Computed values

Crystal  System  Theory  Remark  Result
GaAlAs2 (P-4m2) with Be on 3.12% of the Ga sites (3.4×10²⁰ cm⁻³)  ordered alloy, periodic array of neutral dopants, at the undoped r2SCAN lattice, no spin-orbit coupling  r²SCAN  not checked against measurements  M_rms·V_cell for dopant scattering of holes (q = 0.48 Å⁻¹, states 0.17 eV from Ev) 23 eV Å³
BP (F-43m) with Si on 3.12% of the P sites (1.3×10²¹ cm⁻³)  periodic array of neutral dopants, at the undoped r2SCAN lattice, no spin-orbit coupling  r²SCAN  not checked against measurements  M_rms·V_cell for dopant scattering of holes (q = 0.69 Å⁻¹, states 0.43 eV from Ev) 60 eV Å³
GaSb (F-43m) with Mg on 6.25% of the Ga sites (1.1×10²¹ cm⁻³)  periodic array of neutral dopants, at the undoped r2SCAN+rVV10 lattice, no spin-orbit coupling  r²SCAN  not checked against measurements  M_rms·V_cell for dopant scattering of holes (q = 0.73 Å⁻¹, states 0.32 eV from Ev) 63 eV Å³
InAs (F-43m) at a substitutional Mn doping level of 5.6×10²⁰ cm⁻³ (In-site dopant fraction x = 3.12%)  periodically arranged neutral impurities, cell dimensions from r2SCAN+rVV10 for the undoped crystal, no spin-orbit interaction  TASK on r2SCAN geometries  not checked against measurements  M_rms·V_cell for dopant scattering of holes (q = 0.52 Å⁻¹, states 0.24 eV from Ev) 83 eV Å³
GaSb:Cd (F-43m, [Cd] = 1.1×10²¹ cm⁻³, 6.25% of the Ga sublattice)  periodically arranged neutral impurities, cell dimensions from r2SCAN+rVV10 for the undoped crystal, no spin-orbit interaction  HSE06 on r2SCAN geometries  not checked against measurements  M_rms·V_cell for dopant scattering of holes (q = 0.73 Å⁻¹, states 0.32 eV from Ev) 100 eV Å³
GaSb:Zn (F-43m, [Zn] = 1.1×10²¹ cm⁻³, 6.25% of the Ga sublattice)  periodically arranged neutral impurities, cell dimensions from r2SCAN+rVV10 for the undoped crystal, no spin-orbit interaction  r²SCAN  not checked against measurements  M_rms·V_cell for dopant scattering of holes (q = 0.73 Å⁻¹, states 0.32 eV from Ev) 64 eV Å³
Be-substituted 3C-SiC (F-43m) at a doping level of 3.0×10²¹ atoms/cm³ (6.25% of Si lattice positions)  periodic dopant array, charge state q = 0, cell fixed to the undoped r2SCAN lattice, local symmetry -43m, no SOC  LAK on r2SCAN geometries  not checked against measurements; another form is close in energy, and other methods may prefer it  M_rms·V_cell for dopant scattering of holes (q = 1.02 Å⁻¹, states 0.17 eV from Ev) 73 eV Å³
GaAlAs₂ (P-4m2) with a substitutional C concentration of 3.4×10²⁰/cm³ (1.56% of As lattice sites)  non-SOC calculation, ordered alloy host at its undoped r2SCAN lattice constants, periodic neutral impurity array  r²SCAN  not checked against measurements  M_rms·V_cell for dopant scattering of holes (q = 0.48 Å⁻¹, states 0.17 eV from Ev) 9 eV Å³
cubic BN (F-43m) with Si/(Si+N) = 1.56% (1.3×10²¹ cm⁻³)  periodic dopant array, charge state q = 0, cell fixed to the undoped r2SCAN lattice, local symmetry 3m, no SOC  r²SCAN  not checked against measurements; another form is close in energy, and other methods may prefer it  M_rms·V_cell for dopant scattering of holes (q = 0.75 Å⁻¹, states 0.30 eV from Ev) 15 eV Å³
CdTe (F-43m) at a substitutional P doping level of 2.3×10²⁰ cm⁻³ (Te-site dopant fraction x = 1.56%)  periodically arranged neutral impurities, cell dimensions from r2SCAN+rVV10 for the undoped crystal, no spin-orbit interaction  LAK on r2SCAN geometries  not checked against measurements  M_rms·V_cell for dopant scattering of holes (q = 0.42 Å⁻¹, states 0.12 eV from Ev) 43 eV Å³
SiGe (F-43m) at a substitutional Zn doping level of 7.3×10²⁰ cm⁻³ (Ge-site dopant fraction x = 3.12%)  non-SOC calculation, ordered alloy host at its undoped r2SCAN lattice constants, periodic neutral impurity array  LAK on r2SCAN geometries  not checked against measurements  M_rms·V_cell for dopant scattering of holes (q = 0.57 Å⁻¹, states 0.34 eV from Ev) 150 eV Å³
InAlP2 (P-4m2) with Zn on 3.12% of the Al sites (3.4×10²⁰ cm⁻³)  ordered alloy, periodic array of neutral dopants, at the undoped r2SCAN lattice, no spin-orbit coupling  LAK on r2SCAN geometries  not checked against measurements  M_rms·V_cell for dopant scattering of holes (q = 0.48 Å⁻¹, states 0.17 eV from Ev) 140 eV Å³